DFT results

Q: What does SevenNet-l3i5+D3(BJ) (machine-learned potential) give for a sheet of GaScO3 [P3m1] (4 layers)?
A: The cleavage energy is 0.89 J/m².

Task: estimate the LDA result for a (11-20)-oriented trigonal GaIn₂Sb₃ surface [P3m1] (4.5-Å-thick slab).
Answer: electron affinity (EA) 3.82 eV